Computed values

With r²SCAN, we obtain for rhombohedral barium lanthanum tantalum oxide (Ba2LaTaO6) in R-3 (remark: without LO-TO splitting) a highest zone-center phonon of 785 cm⁻¹.
Calculations on orthorhombic cesium nickel selenide (Cs2Ni3Se4) in Fmmm with r2SCAN+rVV10 (remark: without LO-TO splitting) yield a highest zone-center phonon of 302 cm⁻¹.
Calculations on orthorhombic magnesium nickel phosphide (MgNi2P) in Pnma with r²SCAN (remark: without LO-TO splitting) yield a highest zone-center phonon of 404 cm⁻¹.
Calculations on monoclinic SnTe2S6 in C2/m with r2SCAN+rVV10 (remark: has imaginary modes; without LO-TO splitting) yield a highest zone-center phonon of 323 cm⁻¹.
With r2SCAN+rVV10, we obtain for rhombohedral strontium bismuth telluride (SrBi2Te4) in R-3m (remark: without LO-TO splitting) a highest zone-center phonon of 148 cm⁻¹.
Calculations on AgInCr4Se8 in F-43m with r²SCAN (remark: without LO-TO splitting) yield a highest zone-center phonon of 290 cm⁻¹.
Calculations on chalcopyrite-type LiPN2 with r²SCAN (remark: without LO-TO splitting) yield a highest zone-center phonon of 1061 cm⁻¹.
Calculations on NaCu(SO4)F in C2/c with r²SCAN (remark: without LO-TO splitting) yield a highest zone-center phonon of 1191 cm⁻¹.